CaPd2Sn (space group C2/m) | BEEF-vdW | DOS near E_F (about ±0.4 eV) 0.481 states/eV per atom